{"compound": "orthorhombic TaPd₂Cu", "space_group": "Fmmm", "method": "MACE-MPA-0 (machine-learned potential)", "elastic constant C44 [GPa]": 113.1, "highest Γ-point phonon frequency of the simulation cell [1/cm]": 212.5, "Poisson's ratio νH in the Hill approximation": 0.317, "polycrystalline longitudinal elastic wave velocity vl [km/s]": 4.894, "S-wave velocity of the polycrystalline material [km/s]": 2.536, "Debye temperature ΘD from the average sound velocity [K]": 343.6}
{"compound": "rhombohedral Y₄HfGe₃O₁₄", "space_group": "R3̄m", "method": "SevenNet-0+D3(BJ) (machine-learned potential)", "elastic constant C44 [GPa]": 104.8, "Poisson's ratio νH in the Hill approximation": 0.293, "polycrystalline longitudinal elastic wave velocity vl [km/s]": 7.050, "S-wave velocity of the polycrystalline material [km/s]": 3.816, "Debye temperature ΘD from the average sound velocity [K]": 558.2}
{"compound": "hexagonal Zr₃N", "space_group": "P6₃22", "system": "lattice fixed to that of Zr₃O", "method": "DFT (PBEsol)", "elastic constant C44 [GPa]": 65.79, "Poisson's ratio νH in the Hill approximation": 0.314, "polycrystalline longitudinal elastic wave velocity vl [km/s]": 5.905, "S-wave velocity of the polycrystalline material [km/s]": 3.077, "Debye temperature ΘD from the average sound velocity [K]": 395.6}
{"compound": "rhombohedral Zn₂In₃MnS₈", "space_group": "R3̄m", "method": "SevenNet-l3i5 (machine-learned potential)", "elastic constant C44 [GPa]": 18.27, "Poisson's ratio νH in the Hill approximation": 0.351, "polycrystalline longitudinal elastic wave velocity vl [km/s]": 4.704, "S-wave velocity of the polycrystalline material [km/s]": 2.252, "Debye temperature ΘD from the average sound velocity [K]": 271.9}
{"compound": "rhombohedral Ni₃O₈", "space_group": "R3̄", "method": "MACE-MPA-0 (machine-learned potential)", "elastic constant C44 [GPa]": 75.85, "Poisson's ratio νH in the Hill approximation": 0.238, "polycrystalline longitudinal elastic wave velocity vl [km/s]": 7.032, "S-wave velocity of the polycrystalline material [km/s]": 4.121, "Debye temperature ΘD from the average sound velocity [K]": 639.4}
{"compound": "AlY", "space_group": "Pm-3m", "method": "DFT (PBEsol)", "elastic constant C44 [GPa]": 70.79, "Poisson's ratio νH in the Hill approximation": 0.265}
{"compound": "tetragonal IrPtAg₂Al₄", "space_group": "P4mm", "method": "SevenNet-l3i5 (machine-learned potential)", "elastic constant C44 [GPa]": 7.21, "Poisson's ratio νH in the Hill approximation": 0.447, "polycrystalline longitudinal elastic wave velocity vl [km/s]": 3.732, "S-wave velocity of the polycrystalline material [km/s]": 1.155, "Debye temperature ΘD from the average sound velocity [K]": 157.0}
{"compound": "HfPtSi", "space_group": "P-62m", "system": "on the lattice of TiPtSi", "method": "SevenNet-l3i5 (machine-learned potential)", "elastic constant C44 [GPa]": 100.7, "Poisson's ratio νH in the Hill approximation": 0.363, "polycrystalline longitudinal elastic wave velocity vl [km/s]": 5.087, "S-wave velocity of the polycrystalline material [km/s]": 2.361, "Debye temperature ΘD from the average sound velocity [K]": 321.1}
{"compound": "Sr3Fe2O4Br2", "space_group": "I4/mmm", "method": "PET-OMat-S (machine-learned potential)", "elastic constant C44 [GPa]": 11.65, "Poisson's ratio νH in the Hill approximation": 0.242, "polycrystalline longitudinal elastic wave velocity vl [km/s]": 3.836, "S-wave velocity of the polycrystalline material [km/s]": 2.239, "Debye temperature ΘD from the average sound velocity [K]": 275.5}
{"compound": "rhombohedral LaCuF₆", "space_group": "R3̄m", "method": "SevenNet-l3i5+D3(BJ) (machine-learned potential)", "elastic constant C44 [GPa]": 17.83, "Poisson's ratio νH in the Hill approximation": 0.453}
{"compound": "tetragonal SrAg₆Si₂", "space_group": "P4/mmm", "method": "PET-OMAD-S (machine-learned potential)", "elastic constant C44 [GPa]": 50.28, "Poisson's ratio νH in the Hill approximation": 0.344, "polycrystalline longitudinal elastic wave velocity vl [km/s]": 4.028, "S-wave velocity of the polycrystalline material [km/s]": 1.964, "Debye temperature ΘD from the average sound velocity [K]": 249.4}
{"compound": "Hf2In2C", "space_group": "R-3m", "method": "PET-OMAD-S (machine-learned potential)", "elastic constant C44 [GPa]": 31.59, "Poisson's ratio νH in the Hill approximation": 0.287, "polycrystalline longitudinal elastic wave velocity vl [km/s]": 4.049, "S-wave velocity of the polycrystalline material [km/s]": 2.215, "Debye temperature ΘD from the average sound velocity [K]": 275.7}
{"compound": "rhombohedral CaInCl₃", "space_group": "R3m", "method": "PET-OMAD-S (machine-learned potential)", "elastic constant C44 [GPa]": 14.97, "Poisson's ratio νH in the Hill approximation": 0.294, "polycrystalline longitudinal elastic wave velocity vl [km/s]": 3.520, "S-wave velocity of the polycrystalline material [km/s]": 1.903, "Debye temperature ΘD from the average sound velocity [K]": 201.9}
{"compound": "tetragonal V₃CrC₄", "space_group": "P4/mmm", "method": "MACE-MPA-0 (machine-learned potential)", "elastic constant C44 [GPa]": 160.1, "Poisson's ratio νH in the Hill approximation": 0.262, "polycrystalline longitudinal elastic wave velocity vl [km/s]": 9.879, "S-wave velocity of the polycrystalline material [km/s]": 5.609, "Debye temperature ΘD from the average sound velocity [K]": 900.1}
{"compound": "Cd4La3YPd8", "space_group": "R-3m", "method": "PET-OMat-S (machine-learned potential)", "elastic constant C44 [GPa]": 24.19, "Poisson's ratio νH in the Hill approximation": 0.333, "polycrystalline longitudinal elastic wave velocity vl [km/s]": 3.483, "S-wave velocity of the polycrystalline material [km/s]": 1.741, "Debye temperature ΘD from the average sound velocity [K]": 208.0}
{"compound": "cubic YAgCuIn", "space_group": "F4̄3m", "method": "DFT (PBEsol)", "elastic constant C44 [GPa]": 43.59, "Poisson's ratio νH in the Hill approximation": 0.345, "polycrystalline longitudinal elastic wave velocity vl [km/s]": 4.079, "S-wave velocity of the polycrystalline material [km/s]": 1.986, "Debye temperature ΘD from the average sound velocity [K]": 248.9}
{"compound": "tetragonal Cu₂NiSn", "space_group": "P4/nmm", "method": "PET-OMat-S (machine-learned potential)", "elastic constant C44 [GPa]": 56.63, "Poisson's ratio νH in the Hill approximation": 0.381, "polycrystalline longitudinal elastic wave velocity vl [km/s]": 4.326, "S-wave velocity of the polycrystalline material [km/s]": 1.894, "Debye temperature ΘD from the average sound velocity [K]": 264.9}
{"compound": "tetragonal V₂Ir₃Cd", "space_group": "P4/mmm", "method": "PET-OMAD-S (machine-learned potential)", "elastic constant C44 [GPa]": 84.60, "Poisson's ratio νH in the Hill approximation": 0.350, "polycrystalline longitudinal elastic wave velocity vl [km/s]": 4.602, "S-wave velocity of the polycrystalline material [km/s]": 2.213, "Debye temperature ΘD from the average sound velocity [K]": 304.5}
{"compound": "Al5N2P2Sb", "space_group": "R3m", "method": "SevenNet-0 (machine-learned potential)", "elastic constant C44 [GPa]": 26.52, "Poisson's ratio νH in the Hill approximation": 0.356, "polycrystalline longitudinal elastic wave velocity vl [km/s]": 5.755, "S-wave velocity of the polycrystalline material [km/s]": 2.722, "Debye temperature ΘD from the average sound velocity [K]": 352.1}
{"compound": "NaAlTe2", "space_group": "I-42d", "method": "DFT-LDA", "elastic constant C44 [GPa]": 11.07}
{"compound": "tetragonal FeNi₄Cu₃", "space_group": "P4/mmm", "method": "MACE-MPA-0 (machine-learned potential)", "elastic constant C44 [GPa]": 108.4, "Poisson's ratio νH in the Hill approximation": 0.308, "polycrystalline longitudinal elastic wave velocity vl [km/s]": 5.327, "S-wave velocity of the polycrystalline material [km/s]": 2.803, "Debye temperature ΘD from the average sound velocity [K]": 413.7}
{"compound": "tetragonal Ag₇Al", "space_group": "I4/mmm", "method": "EAM (force field)", "elastic constant C44 [GPa]": 45.06, "Poisson's ratio νH in the Hill approximation": 0.363, "polycrystalline longitudinal elastic wave velocity vl [km/s]": 3.825, "S-wave velocity of the polycrystalline material [km/s]": 1.771, "Debye temperature ΘD from the average sound velocity [K]": 231.1}
{"compound": "trigonal AgCu₃Al₆", "space_group": "P3m1", "method": "PET-OMat-S (machine-learned potential)", "elastic constant C44 [GPa]": 27.86, "Poisson's ratio νH in the Hill approximation": 0.363, "polycrystalline longitudinal elastic wave velocity vl [km/s]": 5.183, "S-wave velocity of the polycrystalline material [km/s]": 2.404, "Debye temperature ΘD from the average sound velocity [K]": 321.8}
{"compound": "hexagonal BaMg₆Ag₄", "space_group": "P6̄m2", "method": "MACE-MPA-0 (machine-learned potential)", "elastic constant C44 [GPa]": 23.76, "Poisson's ratio νH in the Hill approximation": 0.289, "polycrystalline longitudinal elastic wave velocity vl [km/s]": 3.752, "S-wave velocity of the polycrystalline material [km/s]": 2.044, "Debye temperature ΘD from the average sound velocity [K]": 237.8}